| crystal | system | functional | remark | segregation energy from the ninth atomic layer to the third atomic layer (negative if favourable) [eV] | segregation energy from the ninth atomic layer to the fifth atomic layer (negative if favourable) [eV] | segregation energy from the ninth atomic layer to the seventh atomic layer (negative if favourable) [eV] |
|---|---|---|---|---|---|---|
| clean GaAs(001)-c(4×4)β, strained by +3.0% in its plane | neutral Si atom on Ga's site, 1.35 nm² cell | r2SCAN+rVV10 | this method missed its lab check | -0.71 | -0.20 | -0.08 |